{"formula": "Fe₄Cr", "sg": "Fmmm", "xc": "DFT (r2SCAN)", "states at the Fermi level [per eV per atom]": 0.67}
{"formula": "Cu₃PtCa₂Ge₄", "sg": "P4̄m2", "xc": "DFT (r2SCAN)", "states at the Fermi level [per eV per atom]": 0.41}
{"formula": "GaLa₂Ge₃", "sg": "Fmmm", "xc": "DFT (r2SCAN)", "states at the Fermi level [per eV per atom]": 0.45}
{"formula": "Li3Cu2Ge2", "sg": "R-3m", "xc": "DFT (r2SCAN)", "states at the Fermi level [per eV per atom]": 0.23}
{"formula": "ZrSc₃N₃", "sg": "I4̄3m", "xc": "DFT (r2SCAN)", "states at the Fermi level [per eV per atom]": 0.35}
{"formula": "AlBaAs₂", "sg": "Immm", "xc": "r2SCAN+rVV10", "states at the Fermi level [per eV per atom]": 0.25}
{"formula": "UTlNaS₃", "sg": "P2₁/m", "xc": "r2SCAN+rVV10", "states at the Fermi level [per eV per atom]": 0.33}
{"formula": "SnZnAg₂Sr", "sg": "Imm2", "xc": "DFT (r2SCAN)", "states at the Fermi level [per eV per atom]": 0.30}
{"formula": "La16Mg3Ni4Al", "sg": "R3m", "xc": "DFT (r2SCAN)", "states at the Fermi level [per eV per atom]": 1.06}
{"formula": "V₃Nb₃Sb₂", "sg": "R32", "xc": "DFT (r2SCAN)", "states at the Fermi level [per eV per atom]": 0.42}
{"formula": "Bi₂Ni₃", "sg": "P3̄m1", "xc": "r2SCAN+rVV10", "states at the Fermi level [per eV per atom]": 0.83}
{"formula": "RuLa₆Se₅", "sg": "C2/m", "xc": "r2SCAN+rVV10", "states at the Fermi level [per eV per atom]": 0.76}
{"formula": "Nb14RhPd", "sg": "Cmmm", "xc": "DFT (r2SCAN)", "states at the Fermi level [per eV per atom]": 0.89}
{"formula": "SnTe₂", "sg": "P6₃mc", "xc": "r2SCAN+rVV10", "states at the Fermi level [per eV per atom]": 0.29}
{"formula": "RuB2-type OsB₂", "xc": "DFT (r2SCAN)", "states at the Fermi level [per eV per atom]": 0.18}
{"formula": "Ga₂ZnAgBa", "sg": "I4̄m2", "xc": "DFT (r2SCAN)", "states at the Fermi level [per eV per atom]": 0.53}